Crystal & Space group & Functional & Formation energy [eV/atom] \\
\hline
trigonal Hf3SSe5 & P3m1 & rVV10 & -1.35 \\